First-principles data

TlPb2Cl5 [P21/c]
functional: r2SCAN shifted to the HSE06 gap + SOC
zero-frequency electronic refractive index: 2.22
ε_inf: 4.91
n at 589 nm: 2.32
long-wavelength birefringence: 0.035
birefringence Δn at 589 nm: 0.041
reciprocal dispersive power: 15